Simulation summary

1. dissociation step *CH<sub>3</sub>C(C)(CH<sub>2</sub>)NH<sub>2</sub> → *CH<sub>3</sub>C(C)NH<sub>2</sub> + *CH<sub>2</sub> on the (0001) facet of Co: harmonic transition-state theory on r2SCAN+rVV10//rev-vdW-DF2 (remark: the same calculation in rev-vdW-DF2 missed its lab check on barriers) log10(k<sub>f</sub>/s⁻¹) at 200 °C 8.9, log10(k<sub>f</sub>/s⁻¹) at 300 °C 9.7, log10(k<sub>f</sub>/s⁻¹) at 400 °C 10.2, log10 of the reverse rate coefficient in s⁻¹ per surface site at 300 °C, for unit coverages of the reacting species 7.9
2. amorphous Al2O3 with 7.2 OH per nm², reaction Mo(CO)6 → Mo(CO)5* + CO at a full inhibitor layer of hexafluoroacetylacetone (enol) (bound by Hhfac + OH* → C5HO2F6* + H2O; 2.7 per nm²), 1.11 nm² cell, gas at 10 Pa: transition-state theory on optB88-vdW//r2SCAN+rVV10 (remark: not checked against measurements; from a constrained structure, not a true saddle; one patch of a glass that a learned potential made; the final products' energy is unknown; the slab has a lower form; with estimated vibrations) log10 of the net rate per site in s⁻¹ at 150 °C, ignoring competing reactions -77.0, log10 of the net rate per site in s⁻¹ at 250 °C, ignoring competing reactions -62.4, log10 of the net rate per site in s⁻¹ at 350 °C, ignoring competing reactions -52.4
3. hydrogenated amorphous silicon carbonitride (a-SiCN:H, 39 at.% H, Si<sub>36</sub>N<sub>22</sub>C<sub>28</sub>H<sub>54</sub> cell), reaction Si-CH3 + CH3OH → Si-OCH3 + CH4 of one molecule with one Si-CH3 bond, at one 1.86 Å bond picked for a low product, with the attacked Si bonded to 1 H, 2 N and 1 C, and the leaving C to 3 H and 1 Si at angles of 105°, 107° and 120° to the bond, in the product: r2SCAN+rVV10 (remark: the glass is a bond-switching model) distance from the molecule-derived O to the attacked Si site 1.63 Å
4. YPt2Si2 (P4/nmm), r2SCAN structure: PBEsol mean Fermi velocity v<sub>F</sub> 5.91 ×10⁵ m/s
5. HfO<sub>2</sub> + 3.12 at.% Lu + 3.12 at.% Ta (cation basis), orthorhombic Pbca, antipolar, stress-free, one quasi-random Hf30LuTaO64 cell: r2SCAN+rVV10 V per cation 32.91 Å^3
6. single Al atom on freestanding 1T-PtSe<sub>2</sub> monolayer with two Se vacancies at nearest sites on opposite faces: HSE06+rVV10 on r2SCAN+rVV10 geometries (remark: the same calculation in r2SCAN+rVV10 missed its lab check) E<sub>b</sub> at the lowest-energy site, relative to the free atom (positive = bound) 5.26 eV, transition-state energy for penetration relative to the free atom -4.36 eV, relative energy of the deepest site (zero: adatom on pristine sheet) -3.44 eV, transition-state energy for passing through the sheet, relative to an adatom on the pristine sheet -2.54 eV
7. amorphous In-Ga-Zn-O (In:Ga:Zn = 2:1:1), In atom (neighbours O at 2.13, 2.15, 2.16, 2.17, 2.21 and 2.56 Å; nearest metal Ga at 3.03 Å; 4.56 Å from the defect) at an O vacancy (charge +1; the missing O was bonded to 1 In, 1 Ga and 1 Zn; nearest metals Ga at 1.6 Å, In at 2.3 Å, Zn at 2.6 Å, Ga at 3.4 Å and Zn at 3.5 Å): LAK on r2SCAN geometries (remark: not checked against measurements; a learned potential made the glass; the isotropic part lacks core polarization; this form is never the stable one in HSE06) isotropic ¹¹⁵In HFCC 38.4 MHz, smallest-magnitude principal value of the ¹¹⁵In hyperfine tensor 37.1 MHz, ¹¹⁵In hyperfine coupling tensor principal component (intermediate in magnitude) 37.2 MHz, principal hyperfine parameter A<sub>ii</sub> of ¹¹⁵In (largest in magnitude) 41.0 MHz
8. 2,2,6,6-tetramethyl-3,5-heptanedione (enol) adsorbed on amorphous HfO2 with 6.7 OH per nm², coverage 0.42 per nm², intact: r2SCAN+rVV10 (remark: one small patch, and a learned potential made the glass) shortest interfacial O-Hf bond, adsorbate O to substrate Hf 2.19 Å, shortest H-bond donated by the adsorbate (O–H···O, H···acceptor distance) 1.42 Å, largest change in d(O–H) from the free to the adsorbed molecule 0.035 Å, largest-magnitude change in C-C bond length on adsorption (signed) 0.012 Å
9. wurtzite-type AlN with zinc substituted on 8.33% and titanium on 8.33% of the cation sites, (0001) film at 0% biaxial strain, one quasi-random Al40Zn4Ti4N48 cell, single domain: PBEsol (remark: not checked against measurements) elastic constant C<sub>11</sub> 347 GPa, elastic constant C<sub>12</sub> 140 GPa, elastic constant C<sub>13</sub> 116 GPa, elastic constant C<sub>33</sub> 304 GPa, elastic constant C<sub>44</sub> 100 GPa
10. amorphous In-Ga-Zn oxide (In:Ga:Zn = 5:1:6), In atom (bonded to 6 O at 2.10 to 2.29 Å), defect-free, quenched sample 4: r2SCAN with semicore states (remark: such values missed their lab check, which had only other elements; a learned potential made the glass) ¹¹⁵In C_Q 144 MHz
11. ZnMe2 adsorbed on Si(111), with one H on each top Si atom, coverage 0.87 per nm², intact: rev-vdW-DF2//r2SCAN+rVV10 (remark: not checked against measurements) adsorption energy (negative if bound) -0.24 eV
12. gas-phase dissociative electron attachment e⁻ + GaMe3(NMe3) → GaMe2(NMe3) + CH3⁻: ωB97M-V//ωB97X-D3(BJ) (remark: not checked against measurements) thermochemical onset at 0 K 3.33 eV